Simulation summary

formula; symmetry; method; remark; result
HgZn₂SeTe₂; Cm, #8; MACE-MPA-0 (machine-learned potential); -; frequency of the lowest Γ-point optical mode (negative values denote imaginary frequencies) 35.79 cm^-1
AlIr₃V₂; P4/mmm, #123; HSE06; -; DOS near E_F (about ±0.4 eV) 0.560 states/eV per atom
Cd4MgS4Te; I-4m2; PBEsol; doubtful; static ε_r 10
CrNi5; P-62m; MACE-MPA-0 (machine-learned potential); -; bulk modulus B_0 202 GPa